## CO/Ge(111):Cl, with each top-layer Ge bonded to a single Cl, not dissociated, surface concentration 0.80E14 cm-2
HSE06-D3//r2SCAN+rVV10 results
remark: not checked against measurements
adsorption energy E_ads (negative = exothermic): -0.10 eV

## Cu (Fm-3m), cleavage through a sheet of Sn on Cu sites in the (111) plane, 9.04 Sn per nm² or 1 per 2 primitive cells of the plane, neutral cell, cut between atomic planes 2.06 Å apart
PBEsol on rescaled r2SCAN geometries results
remark: not checked against measurements; the guests by themselves already part the crystal
change in work of separation per Sn solute atom vs. the undoped crystal, without surface relaxation: -1.25 eV
ideal cleavage strength (rigid separation, estimated at the opening where the r2SCAN stress peaks): 9.88 GPa
relative change in peak traction compared with the pure crystal, estimated at the r2SCAN peak opening: -58.1 %

## amorphous Ga2O3, Ga atom (bonded to 5 O; 2.80 Å from the defect) at interstitial H (charge +1; as a hydroxyl; nearest metals Ga at 2.5 Å, Ga at 2.5 Å, Ga at 2.6 Å, Ga at 2.8 Å and Ga at 2.8 Å)
LAK on r2SCAN geometries results
remark: such values missed their lab check; a learned potential made the glass
quadrupole interaction constant C_Q of the ⁷¹Ga nucleus: 22.0 MHz

## hawleyite (CdS), Re_Cd defect
HSE06 results
most positive stable charge: 3 e
lowest stable charge state q: 0.00 e

## SiO2 on Si(001) (model 4), Si atom (bonded to 4 O at 1.53 to 1.69 Å; 1.5 Å from the defect's centre; 8.0 Å into the amorphous SiO2 from the other interface) at an O dangling bond (backed by one Si) (charge -1; 7.5 Å into the amorphous SiO2 from the interface) in a stack
HSE06 ΔSCF results
remark: atoms' shifts narrowly missed their lab check; one small model of the interface; the frozen core made Si's shifts 12% too large in test molecules
Si 2p core-level shift relative to the same atom in the defect-free structure: -2.84 eV

## thermal ALD of RuAl on Al/Ru-terminated RuAl(110) from Ru(chd)(CO)3, then Al(C2H5)3, doses: 10 Pa for 2 s then 100 Pa for 10 s, with 5 s purges, chd: 1,3-cyclohexadiene
a mean-field microkinetic model on r2SCAN+rVV10//rev-vdW-DF2 (worse than guessing on published processes) results
remark: this model missed its lab check; growth from the precursor alone may be false; the model has no sink for the precursor's carbon, so any that stays limits growth; the slab's lower magnetic state isn't used; no growth of RuAl, with solid C favoured; that may be false, as this functional puts deposition too far uphill
net Al deposition per ALD cycle at 200 °C: 0.00 atoms/nm²
net Ru deposition per ALD cycle at 200 °C: 0.00 atoms/nm²
net Al deposition per ALD cycle at 300 °C: 0.00 atoms/nm²
net Ru deposition per ALD cycle at 300 °C: 0.00 atoms/nm²
net Al deposition per ALD cycle at 400 °C: 0.0080 atoms/nm²
net Ru deposition per ALD cycle at 400 °C: 0.00 atoms/nm²

## iridium (100) surface, bare before adsorption, with 0.9 × 10¹⁴ N atoms/cm² adsorbed, simulation cell with a 1.18 nm² cross-section parallel to the surface
rev-vdW-DF2//r2SCAN+rVV10 results
remark: r2SCAN+rVV10 missed its lab check on level shifts
work function Φ: 5.80 eV
change in surface work function compared with the surface before modification: 0.00 eV

## α-cristobalite SiO2(101) surface with 4.9 single silanol groups per nm², band of the C-C stretch of CH bonded to two C and Ru (mixed with the bend of CH bonded to two C and Ru; the higher in wavenumber of 2 such; 2 modes per cell) at the reacting site before the step O-Ru(C5H5)* + H2O + H2O → O-Ru(OH)* + CpH + H2O (earlier: RuCp2 binds at O-H and loses Cp as CpH), cell covering 1.6 square nanometres
PBEsol results
remark: not checked against measurements; rough, from few k-points
IR band intensity per simulation cell (sum over both field directions parallel to the surface): 2.0 km/mol

## T-phase (P42/nmc) Hf0.5Zr0.5O2 (101) film with 6 layers of metal ions and vacuum on both sides, hkl for a, b, c = 3.6, 3.6, 5.2 Å, Hf and Zr on alternating planes, no adsorbates, 2 In_Hf and 1 V_O in each 45 Å² surface cell, dopants in the first subsurface cation layer
r2SCAN on r2SCAN+rVV10 geometries results
remark: the same calculation in r2SCAN+rVV10 missed its lab check; the doped film is only metastable; the doped film is only metastable with the dopants in the middle; includes a rearrangement of a face with the dopants in the middle
segregation energy of indium relative to the middle of the film, negative if favourable: -0.435 eV per In

## cluster of 3 gold atoms on adsorbate-free CoSi2(111) whose surface is a Si-Co-Si trilayer, unreacted with the surface
r2SCAN+rVV10 results
remark: this method missed its lab check
energy difference between heaped or upright and flat-lying structures (former minus latter): 0.97 eV

## hexagonal NbSi2 (niobium silicide) (P6222, hexagonal), aluminum diffusion by exchange with a vacancy, substitutional on the Si site, paired with a Si vacancy, chemical potentials limited by the elemental phases or spontaneous vacancy formation, competing compounds neglected
RPBE on r2SCAN geometries results
remark: the same calculation in r2SCAN missed its lab check; diffusion in real samples may be far faster
activation energy of diffusion with equilibrium vacancies, Nb-rich: 2.26 eV
activation energy of diffusion with equilibrium vacancies, Si-rich: 3.05 eV

## cubic Au-Al compound AuAl2 (Fm-3m, cubic), substrate-free layer, 1.49 nm thick, parallel to the (110) plane, 7-layer slab at 300 K, current in the [001] direction
PBEsol + non-self-consistent spin-orbit coupling on rescaled r2SCAN geometries results
remark: not checked against measurements
ballistic-limit G/W: 9.68 G₀/nm
area-normalized ballistic conductance: 0.505 ×10¹⁵ S/m²
area-normalized ballistic conductance relative to bulk: 0.764
conductivity ratio σ/σ_bulk assuming equal, constant relaxation times: 0.467

## interstitial O near the interface of amorphous Al2O3 on amorphous InGa3Zn2O8, 2.2 Å into the amorphous InGa3Zn2O8 from interface 1, bonded to 1 Al + 1 In + 1 Zn at charge +2, bonded to 2 Al + 1 Ga + 1 Zn at charge -2
TASK results
remark: one site in one model; includes a wider rearrangement of the stack; the defect moves or rebonds away from this site; not converged with the cell's size; its depth differs with its charge; the same calculation in HSE06 missed its lab check
effective correlation energy U_eff at charge state 0: 0.70 eV
effective correlation energy U_eff at charge state -1: -1.59 eV

## the reaction Al(CH3)F* → AlF* + CH3* on Al-terminated D023-ZrAl3(110)
optB88-vdW//rev-vdW-DF2 results
remark: this method puts whole depositions too far uphill
ΔE of reaction with adsorbates at infinite separation: 0.62 eV

## MoCl5 on free-standing monolayer MoS2 with 1/16 of the top-layer S atoms removed, coverage 0.72 per nm², reacted: split into MoCl4 (unbound) and Cl (on Mo), 1 Mo-Cl bond opened
r2SCAN+rVV10 results
remark: not checked against measurements; other products may be lower
adsorption energy with surface reaction, referenced to the gas-phase molecule (exothermic negative): -1.51 eV

## clean InSb (110), reaction AsH3(g) → AsH2* + H* (dissociative adsorption; AsH2 goes to the In atom and H to the Sb atom) at two bonded surface atoms (bare In and bare Sb), cell cross-section 1.80 nm² parallel to the surface
transition-state theory on r2SCAN+rVV10 results
remark: this method missed its lab check on barriers
log10(rate/s⁻¹) per free site from the gas at 1 Torr, 300 °C: -2.9
log10(rate/s⁻¹) per free site from the gas at 1 Torr, 400 °C: -2.0
log10(rate/s⁻¹) per free site from the gas at 1 Torr, 500 °C: -1.3
log10 k_ads→TS (k in s⁻¹) at 300 °C: 2.3
log10 k_ads→TS (k in s⁻¹) at 400 °C: 3.8
log10 k_ads→TS (k in s⁻¹) at 500 °C: 4.9

## zircon-type ZrSiO4, La_Zr–La_Zr center, charge -1, spin 1/2, about Cs symmetry, nucleus: La with 8 O at 2.27 to 2.49 Å, part of the defect, 2.39 Å from the atom with the most spin
HSE06 results
remark: the isotropic part lacks core polarization
principal ¹³⁹La hyperfine coupling of smallest magnitude: -47.5 MHz
lanthanum-139 principal hyperfine constant A_2 (second largest in magnitude): -51.3 MHz
eigenvalue of the ¹³⁹La hyperfine interaction tensor with the largest absolute value: 60.3 MHz

## CdF2(111), ligand transfer F* + TiCl4 → Cl* + TiFCl3, which hands Cl to a top Cd atom (originally bonded to 7 F), simulation cell with a 1.50 nm² cross-section parallel to the surface
transition-state theory on rev-vdW-DF2//r2SCAN+rVV10 results
remark: r2SCAN+rVV10 missed its lab check on barriers; a higher saddle may lie on the way
log10 k_ads→TS (s⁻¹) at 150 °C, adsorbed state as reactant: 7.2
log10 k_ads→TS (s⁻¹) at 250 °C, adsorbed state as reactant: 8.3
log10 k_ads→TS (s⁻¹) at 350 °C, adsorbed state as reactant: 9.1

## Si2N2O (Cmc21), sinoite structure, axes c < b < a, in tension along [100], other stresses relaxed
PBEsol results
remark: the same calculation in r2SCAN missed its lab check; in r2SCAN an instability sets in before the peak; the crystal gives way abruptly
ideal tensile strength (first maximum of the true stress): 67.9 GPa

## reaction Al(N(CH3)2)3* → Al(N(CH3)2)2* + N(CH3)2* on Al/Ni-terminated NiAl(110) precovered with 1.2 iPr-dad per nm², 1.64 nm² cell, iPr-dad: 1,4-diisopropyl-1,4-diazabutadiene
optB88-vdW//rev-vdW-DF2 results
remark: the same calculation in rev-vdW-DF2 missed its lab check on clean surfaces' barriers
energy barrier for the surface reaction from the adsorbed initial state: 0.96 eV
difference in gas-referenced transition-state energy between the covered and clean surfaces (covered − clean): 0.66 eV

## the reaction Ru(C2H5)Cp(CO)2* → Ru(C2H5)Cp(CO)* + CO* on Ru(0001) precovered with 3.1 C2H5 per nm², 1.59 nm² cell
rev-vdW-DF2 results
remark: this method missed its lab check on clean surfaces' barriers; the barrier may be too high, as the path starts above the reactants' lowest state; any barrier to entering the layer is left out
E_TS − E(gas-phase reactant): -2.16 eV

## initially bare monoclinic WO3 (001) surface at a HCl coverage of 1.8 nm⁻², removal of one surface atom as WO2Cl2(g), simulation cell with a 1.08 nm² cross-section parallel to the surface
rev-vdW-DF2//r2SCAN+rVV10 results
remark: not checked against measurements; an upper bound
removal energy of the most easily removed site found, with surface species providing any ligands: 3.80 eV

## borophosphosilicate glass with three B and two P to 14 Si (modelled as Si28B6P4O75), reaction B-O + CH3OH → B-OCH3 + H-O of one molecule with one B-O bond, at one 1.38 Å bond picked for a low transition state, with the attacked B bonded to 3 O, and the leaving O to 1 B and 1 Si at an angle of 127° to the bond
r2SCAN on r2SCAN+rVV10 geometries results
remark: barely checked against measurements; the glass is a bond-switching model; probably about 0.2 eV too low, to judge by coupled cluster on molecules
transition state energy E_TS (referenced to the free gas and pristine glass): 0.67 eV
activation energy E_a from the lowest-energy pre-reaction state at the bond: 0.98 eV

## CH3CH(CH3)NCHCH3* on Al/Cu-terminated θ-CuAl2(101)
detailed balance with unit sticking on rev-vdW-DF2 results
remark: this method missed its lab check on binding energies
log10(k_d/s⁻¹) for desorption at 200 °C: 5.5
log10(k_d/s⁻¹) for desorption at 300 °C: 7.8
log10(k_d/s⁻¹) for desorption at 400 °C: 9.3

## an O vacancy near the interface of Al2O3 on Ga-terminated GaAs(001), 5.9 Å into the amorphous Al2O3 from interface 2, the lower cation-terminated (001) face of GaAs against Al2O3, at a site bonded to 3 Al
HSE06 results
remark: one site in one model; this method missed its lab check
A_iso(27Al) of the atom with the highest spin population, q = +1: 782.9 MHz

## fluorinated (-111)-oriented slab of monoclinic ZrO2 with 18.0 × 10¹⁴ fluorine atoms per cm², reaction Zr(tfac)* + 3 F* → Zr vacancy + ZrF3(tfac)(g) (tfac = trifluoroacetylacetonate) at a top Zr atom (originally bonded to 6 F; already out on the surface, 6.4 Å from its lattice site), rebuilt surface structure, A_cell = 1.33 nm²
RPBE//r2SCAN+rVV10 results
remark: not checked against measurements; the surface has many rebuilt forms, and lower ones may exist; the surface is metastable, as it has a lower form
desorption energy of the volatile etch product: 0.52 eV

## amorphous InGaZnO_x (In/Ga/Zn molar ratio 2/1/3), O atom (bonded to 2 In and 1 Ga; 3.91 Å from the defect) at interstitial H (charge -1; as a hydroxyl; nearest metals Zn at 2.3 Å, Zn at 2.4 Å, Zn at 2.5 Å, Zn at 2.6 Å and In at 2.8 Å)
r2SCAN results
remark: not checked against measurements; a learned potential made the glass; metals trap two of the electrons, and in HSE06 such forms are almost never as stable as charge +1; includes a lasting rearrangement of the glass; without the cell's charged background, about 0.2 eV higher per unit of positive charge; with the core hole its sign may differ
O 1s BE shift (initial state only) vs. mean O BE of the defect-free film: 0.30 eV
initial-state O 1s core-level binding energy shift relative to the same atom in the defect-free structure: 0.16 eV

## reaction of GaH(C2H5)2 with H2 to form GaH2(C2H5) and C2H6 in the gas phase
ωB97X-D3(BJ) results
entropy of activation at 298 K and 1 bar (singlet pathway, from separated reactants): -123.4 J/(mol K)
ZPVE term in the enthalpy barrier for the singlet channel with respect to infinitely separated reactants: 13.5 kJ/mol

## GaN, layered hexagonal, buckling suppressed by constraint, cation-site dopants Li (8.33%) and Si (16.7%), zero stress, one Ga36Si8Li4N48 special quasirandom structure (SQS)
r2SCAN+rVV10 results
mean Bader charge on Ga atoms: 1.70 e
mean Bader charge on Si atoms: 3.13 e
mean Bader charge on Li atoms: 0.88 e
mean Bader charge on N atoms: -1.87 e

## diamond cubic Si (Fd-3m), Au on Si's site next to interstitial Fe, charge -1, spin 2, about Cs symmetry, nucleus: Si with 3 Si at 2.34 to 2.39 Å, 1 Au at 2.44 Å and 1 Fe at 2.63 Å, 2.63 Å from the atom with the most spin, mean of 2 alike
PBEsol on HSE06 geometries results
remark: the ground state is unsure; another electronic state than HSE06's; not a gapped ground state in this method
∫(ρ↑ − ρ↓) dV over the atom's Voronoi cell: 0.127 electrons

## pristine amorphous Al2O3, etch step COF2(g) → COF (on 1 Al and 1 O) + F (on 1 Al), with the surface's O-Al parted (COF2 breaking its C-F bond), computational cell spanning 1.11 nm² in the surface plane
RPBE//r2SCAN+rVV10 results
remark: not checked against measurements; one patch of a glass that a learned potential made; the adsorbed state is a chemically bound adduct; the path starts from an adduct
adsorption energy E_ads before reaction (negative = exothermic): -0.80 eV

## an extra S atom in amorphous MoN, mean over cells, most stable site half filled in equilibrium with ideal triplet S2 gas
r2SCAN results
remark: not checked against measurements; a most stable site has a host atom moved to another place, and a lower one may have been missed; a cell of the glass isn't fully settled; a learned potential made the glass
log10 of the gas pressure in bar at 25 °C: -33.8
log10 of the gas pressure in bar at 100 °C: -25.0
log10 of the gas pressure in bar at 400 °C: -9.6